Simulation summary

| Formula | Space group | Case | Functional | Remark | Result |
|---|---|---|---|---|---|
| monoclinic HfO2 | P21/c | Ca on Hf's site next to Ta on Hf's site, charge -2, spin 1/2, about C1 symmetry, nucleus: O with 1 Hf at 1.98 Å, 1 Ta at 1.99 Å and 1 Ca at 2.33 Å, 1.99 Å from the atom with the most spin | HSE | the sign means little, as η is near 1 | ¹⁷O quadrupolar coupling constant CQ -1.96 MHz; quadrupole asymmetry parameter 0.92 |
| the reaction AlCl3* → AlCl2* + Cl* on Al-terminated Al3Ti(110) precovered with 6.4 I per nm² | - | 1.4 nm² cell | RPBE//rev-vdW-DF2 | the layer has a lower arrangement that the search missed; the saddle has no imaginary mode on a rigid slab; getting through the layer probably has a higher barrier; the saddle is mainly another motion than the bond's breaking | apparent activation energy relative to the gas-phase reactant 2.42 eV |
| theta-Al2O3 | - | nearest-neighbor Mg_Al–H_i pair, charge -1, spin 1/2, on the Al site with 6 O at a mean 1.93 Å, about C1 symmetry, nucleus: Al with 4 O at 1.77 to 1.79 Å and 1 H at 1.99 Å, 1.99 Å from the atom with the most spin | HSE | this charge is never the stable one; the isotropic part lacks core polarization | principal ²⁷Al hyperfine coupling of smallest magnitude 11.0 MHz; ²⁷Al principal hyperfine constant Aii (middle in magnitude) 11.1 MHz; largest-magnitude principal component of A(²⁷Al) 36.5 MHz |
| amorphous Al2O3 on an amorphous InGaZn4O7 substrate | - | Sn on Zn's site with added H (charge +3; 6.2 Å into the amorphous InGaZn4O7 from the interface; nearest its centre are O at 1.4 Å, O at 1.7 Å and Zn at 2.0 Å) in a stack | PBEsol on HSE06 geometries | atoms' shifts narrowly missed their lab check; one small model of the interface; includes a wider rearrangement of the stack | defect-induced O 1s core-level binding-energy shift without final-state effects, for an individual atom 1.4 Å from the defect centre 0.78 eV; defect-induced O 1s core-level binding-energy shift without final-state effects, for an individual atom 1.7 Å from the defect centre 1.05 eV; defect-induced Zn 2p core-level binding-energy shift without final-state effects, for an individual atom 2.0 Å from the defect centre 0.79 eV; defect-induced O 1s core-level binding-energy shift without final-state effects, for an individual atom 2.4 Å from the defect centre 1.87 eV; defect-induced O 1s core-level binding-energy shift without final-state effects, for an individual atom 2.8 Å from the defect centre 0.54 eV; defect-induced Zn 2p core-level binding-energy shift without final-state effects, for an individual atom 3.0 Å from the defect centre 0.79 eV |
| Si(CH3)F2–OSiH3 + H3O⁺(aq) (Si–O acid hydrolysis, low-k OSG cluster model) | - | 3 extra explicit H2O, [etchant] = 1 M, associative pathway | ωB97M-V/SMD//B3LYP-D4 | this method missed its lab check; the change with temperature is unreliable; probably too high, as the hydronium must stay beside the bond | overall free-energy barrier ΔG‡ (80 °C, largest climb from the reactants or any earlier minimum) 109.0 kJ mol⁻¹; decadic logarithm of the Eyring–Polanyi rate per bond in s⁻¹ at 80 °C with etchant at 1 mol dm⁻³ -3.3; overall free-energy barrier ΔG‡ (160 °C, largest climb from the reactants or any earlier minimum) 125.8 kJ mol⁻¹; decadic logarithm of the Eyring–Polanyi rate per bond in s⁻¹ at 160 °C with etchant at 1 mol dm⁻³ -2.2 |
| wurtzite GaN | - | nearest-neighbor Mg_Ga–Mn_Ga pair, charge -1, spin 2, about Cs symmetry, nucleus: Ga with 4 N at 1.92 to 1.95 Å, 3.21 Å from the atom with the most spin, mean of 2 alike | HSE | the isotropic part lacks core polarization | gallium-69 hyperfine parameter along the principal axis of weakest coupling 11.6 MHz; gallium-69 hyperfine parameter along the principal axis of second-strongest coupling 12.6 MHz; principal value of A(⁶⁹Ga) with the greatest magnitude 14.8 MHz |
| Hf on Ta's site in amorphous Ta50C25N25 | - | mean over sites | RPBE on r²SCAN geometries | not checked against measurements; a learned potential made the glass; sites were chosen for an easy hop of the host's atom | binding energy with an adjacent tantalum vacancy, positive when binding is favorable 0.21 eV; jump barrier into an adjacent tantalum vacancy 0.68 eV; difference in vacancy-mediated diffusion activation energy from Ta self-diffusion, taken as barrier difference less vacancy binding energy -0.78 eV |
| amorphous In-Zn oxide (In:Zn = 1:1) | - | O atom (bonded to 2 In and 2 Zn; 3.58 Å from the defect) at interstitial H (charge +1; as a hydroxyl; nearest metals In at 2.6 Å, In at 2.6 Å, In at 2.8 Å, Zn at 2.9 Å and Zn at 3.1 Å) | LAK on r²SCAN geometries | such values missed their lab check; a learned potential made the glass | ¹⁷O C_Q -2.61 MHz |
| low-cristobalite SiO2(101) (single-silanol coverage: 4.9 nm⁻²) | - | band of the Hf-H stretch of HfH bonded to two Cl and two O (one mode per cell) at the reacting site after the step O-HfCl3* + H2 → O-HfHCl2* + HCl (earlier: HfCl4 binds at O-H and loses Cl as HCl), 1.6 nm² supercell | r²SCAN+rVV10 | such values missed their lab check in r2SCAN+rVV10; the product may have lower forms | harmonic vibrational frequency 1680 1/cm; band position with Morse anharmonic correction 1628 1/cm; harmonic band position after H → D exchange 1194 1/cm |
| wurtzite GaN with 6.25% Mg and 2.08% Mo on the cation sublattice | - | zero stress, single Ga44Mg3MoN48 SQS, lowest-energy unconstrained switching path found, 48 f.u. reversed | r²SCAN+rVV10 | not checked against measurements | energy barrier for polarization reversal 107.1 meV per formula unit |
| clean m-ZrO2(-111) | - | surface Zr atom (bonded to 6 O, and to O of the adsorbate; 1.4 Å below the adsorbate-free surface's top heavy atom) beside adsorbed atomic O, at a coverage of 0.75/nm² | r²SCAN on r²SCAN+rVV10 geometries | - | ground-state q_Bader(Zr) 2.64 e; Zr Bader charge (core-hole state, incl. hole charge) 2.68 e |
| In-Ga-Zn oxide (amorphous, 1:2:1 metal atomic ratio) | - | O atom (bonded to 2 In and 2 Ga; 3.36 Å from the defect) at an O vacancy with one H 3.9 Å away (charge -1; as H on metal; the missing O was bonded to 1 In and 2 Ga; the metals nearest to the vacant site are In at 1.4 Å, Ga at 1.7 Å, Zn at 2.2 Å, Ga at 2.8 Å and Zn at 3.6 Å) | HSE06 on r²SCAN geometries | such values missed their lab check; a learned potential made the glass; metals trap two of the electrons, and in HSE06 such forms are almost never as stable as charge +1 | ¹⁷O C_Q 2.25 MHz |